Calculations on TmBr2F (No. 71) with r²SCAN+rVV10 yield an effective hole mass parallel to b of 1.1 mₑ, an a-axis hole effective mass of 3.3 mₑ and an effective hole mass along the crystallographic c axis of 3.7 mₑ.

With r²SCAN+rVV10, we obtain for C10H7F2N3O (No. 2) an a-axis hole effective mass of 1.1 mₑ, a hole mass 13° off the c-axis of 34 mₑ and a hole effective mass m_h* at 9° from the b* axis of 37 mₑ.

With r2SCAN, we obtain for strontium cadmium fluoride (SrCd2F6) (No. 162) an in-plane (ab) hole effective mass of 4.2 mₑ and an effective hole mass along the crystallographic c axis of 13 mₑ.

Calculations on sodium silver phosphide (Na5AgP2) (No. 194) with r2SCAN yield an in-plane (ab) hole effective mass of 1.8 mₑ and an effective hole mass along the crystallographic c axis of 1.9 mₑ.

Calculations on radium manganese ruthenium oxide (Ra3Mn2RuO9) (No. 160) with r²SCAN+U yield an in-plane (ab) hole effective mass of 6.8 mₑ and an effective hole mass along the crystallographic c axis of 11 mₑ.

Calculations on potassium metaborate (No. 167) with r2SCAN yield an in-plane (ab) hole effective mass of 2.6 mₑ and an effective hole mass along the crystallographic c axis of 18 mₑ.

Calculations on potassium calcium cerium fluoride (K2CaCeF8) (No. 119) with r2SCAN yield an in-plane (ab) hole effective mass of 8.2 mₑ and an effective hole mass along the crystallographic c axis of 2.9 mₑ.

With r²SCAN+rVV10, we obtain for BiAlCl6 (P21/c) a m*_h (18° off [101]) of 17 mₑ, a m*_h (3° off [10−1]) of 22 mₑ and an effective hole mass parallel to b of 29 mₑ.